## PtZn3, (100) film, about 8 Å thick, with Co for the outermost Pt
DFT-PBEsol results
remark: doubtful
N(E) within ~0.2 eV of EF: 0.595 states/eV per atom
spin polarization around the Fermi energy: -46.59 %
largest single-site spin moment (m_max): 0.930 μ_B

## monoclinic Sr2Ag2Ga (space group C2/c, no. 15), (100)-oriented surface, 10.0 Å thick
DFT-HSE06 results
N(E) within ~0.2 eV of EF: 0.511 states/eV per atom